1. HfZrO (P21/c): r²SCAN Hf 5d PDOS at EF (states/eV/Hf atom) 0.36, Zr 4d PDOS at EF (states/eV/Zr atom) 0.39, O 2p PDOS at EF (states/eV/O atom) 0.038
2. Sc5Ag4Si6 (Immm): r²SCAN heat of formation -0.52 eV per atom
3. NiMn2V3(PO4)6 (R3): r2SCAN+U conduction-band effective mass 28.00 m_e
4. Ni7Au2 (P-31m): r²SCAN ρ × λ (worst axis) 8.00 ×10⁻¹⁶ Ω m², spin polarization of the current 60 %
5. KHg2SnBr8 (P-1): r2SCAN+rVV10 shifted to the HSE06 gap RI at 589 nm (vibration direction 30° from b) 2.04, index of refraction at 589 nm along a principal axis tilted 30° from a 2.18, n(589 nm) at 23° from c 2.37
6. La3Pd2Pt2Ge4 (Immm): r²SCAN volume per atom 21.4 A^3/atom
7. Sr2PtSi3 (Fmmm): r²SCAN elastic constant C11 184 GPa, elastic constant C12 28.1 GPa, elastic constant C13 56.9 GPa, elastic constant C22 107 GPa, elastic constant C23 28.2 GPa, elastic constant C33 184 GPa
8. Hf2Zr (Cmcm): r²SCAN bulk modulus 106 GPa
9. SrGeSe3 (P21/c): r2SCAN+rVV10 volume per atom 26.9 A^3/atom
10. YZrGe (P4/nmm): r²SCAN Y 4d PDOS at EF (states/eV/Y atom) 0.74, Zr 4d PDOS at EF (states/eV/Zr atom) 0.96, Ge 4s PDOS at EF (states/eV/Ge atom) 0.007, Ge 4p PDOS at EF (states/eV/Ge atom) 0.18
11. BaNiIrZn (R3m): r²SCAN real part of the relative permittivity at 633 nm 1.1, imaginary part of the dielectric function at 633 nm 13
12. ordered Cs0.25Li0.75Cl (Cmcm): HSE06 theoretical band gap 6.77 eV
13. ScAg4In (P6/mmm): r²SCAN Bader partial charge averaged over Sc sites 1.59 e, Bader partial charge averaged over Ag sites -0.40 e, Bader partial charge averaged over In sites 0.01 e
14. LaNi4Zn (P-6m2): r²SCAN La 5d PDOS at EF (states/eV/La atom) 0.33, La 4f PDOS at EF (states/eV/La atom) 0.042, Ni 3d PDOS at EF (states/eV/Ni atom) 0.72, Zn 3d PDOS at EF (states/eV/Zn atom) 0.008
15. Ca3NiIn3Si2 (P-62m): r²SCAN zz component of the Si electric-field-gradient tensor in its principal axis system -5.50 ×10²¹ V/m², ηQ(Si) 0.00
16. HgSe (P63/m): r2SCAN+rVV10 theoretical band gap 0.00 eV [measured: HgSe (F-43m): band gap 0.0 eV (zero-gap material)]
17. ScVCl6 (C2/c): r2SCAN+U+rVV10 conduction-band effective mass 8.10 m_e
18. La3RuPd2 (P4/mmm): r²SCAN Bader partial charge averaged over La sites 1.32 e, Bader partial charge averaged over Ru sites -1.43 e, Bader partial charge averaged over Pd sites -1.27 e
19. LaAmZr2O7 (Imma): r²SCAN hull distance 2 meV/atom, cohesive energy 7.08 eV per atom, density ρ 7.26 g/cc, formation enthalpy with spin-orbit coupling -3.680 eV per atom
20. Fe8Al4C (Pmm2): HSE06 theoretical band gap 0.00 eV
21. LiBa2UTe5 (Cmc21): r2SCAN+rVV10 volume per atom 35.3 A^3/atom
22. BaScHO2 (P3221): r²SCAN absolute value of eQV_zz/h at the scandium nucleus 22.7 MHz, position of the highest-frequency peak in the scandium NQR spectrum 4.79 MHz, zz component of the O electric-field-gradient tensor in its principal axis system -1.51 ×10²¹ V/m², ηQ(O) 0.93, absolute value of eQV_zz/h at the oxygen nucleus 0.932 MHz, position of the highest-frequency peak in the oxygen NQR spectrum 0.249 MHz
23. GdCoC (P42/mmc): r²SCAN ρ × λ (worst axis) 39.2 ×10⁻¹⁶ Ω m²
24. Sc2ZrNi3Al3 (Amm2): r²SCAN absorption cross section per particle volume (C_abs/V) for a small sphere immersed in water, 400 to 700 nm 14 μm²/μm³, absorption cross section per particle volume (C_abs/V) for a small sphere immersed in water, 700 to 1350 nm 5.1 μm²/μm³
25. La3Pt (Pnma): r²SCAN CIE 1976 lightness 85, CIE 1976 a* coordinate -2, CIELAB b* 8, C* value in CIELAB color space 8
26. ordered ZrPdCuIn0.5Ga0.5 (P-4m2): r²SCAN spectral position of the reflectivity minimum 410 nm, reflectivity at the dip wavelength 39 %
27. Na2BCl5 (Cm): r2SCAN with spin–orbit coupling spin-splitting energy ΔE (VB) 1 meV, SOC-induced conduction-band spin splitting 2 meV
28. Na2MnSi2O6 (Pnnm): r2SCAN+U magnetic moment 0.00 μ_B/atom
29. Bi2Te7Cl8 (P-1): r2SCAN+rVV10 DOS effective mass md* of the conduction band 2.7 m_e, conduction band effective density of states Nc at 300 K 1.1e+20 per cm³, splitting between the lowest and second-lowest conduction bands 0.54 eV, valence-band hole effective mass 0.89 m_e, mh* (DOS) 1.1 m_e, 300 K effective density of valence-band states NV 2.9e+19 per cm³
30. ordered Cs0.4Na0.6H (C2/m): r²SCAN zz component of the Cs electric-field-gradient tensor in its principal axis system -5.40 ×10²¹ V/m², ηQ(Cs) 0.88, absolute value of eQV_zz/h at the cesium nucleus 0.448 MHz, position of the highest-frequency peak in the cesium NQR spectrum 0.088 MHz
31. KMnSn2Cl8 (P-1): r2SCAN+U+rVV10 magnetization 0.15 T
32. TiCo4Zn (F-43m): r²SCAN Ti 3d PDOS at EF (states/eV/Ti atom) 0.77, Co 3d PDOS at EF (states/eV/Co atom) 1.22, Zn 3d PDOS at EF (states/eV/Zn atom) 0.014